## β-Si3N4, Rh incorporated on the Si sublattice (Rh_{Si}), in the q = +1 charge state
HSE06 hybrid DFT results
remark: its small supercell probably lowers the symmetry
distance from Rh to N (the nearest N): 1.80 Å
stretching force constant between Rh and N (the nearest N): 25.8 eV/Å²
distance from Rh to N (the 2nd to 3rd nearest N): 1.90 Å
stretching force constant between Rh and N (the 2nd to 3rd nearest N): 16.2 eV/Å²
distance from Rh to N (the 4th nearest N): 1.93 Å
stretching force constant between Rh and N (the 4th nearest N): 13.0 eV/Å²